DFT results

Task: estimate the HSE12 result for V(Zn)⁰ (site 4 of 5) in CdZn₅S₆ in Cm (24 atoms per supercell).
Answer: calculated largest spacing between adjacent energy levels near the Fermi level 2.466 eV, calculated highest occupied to lowest unoccupied eigenvalue gap 0.000 eV, net spin magnetic moment per cell 2 μ_B and maximum atom-resolved spin moment 0.385 μ_B

Task: estimate the HSE06 result for Bi(Se) (site 1 of 2) in SnGe₄Se₂Te₃ in R3m (1 of 8 replaced).
Answer: calculated largest spacing between adjacent energy levels near the Fermi level 0.215 eV and calculated highest occupied to lowest unoccupied eigenvalue gap 0.000 eV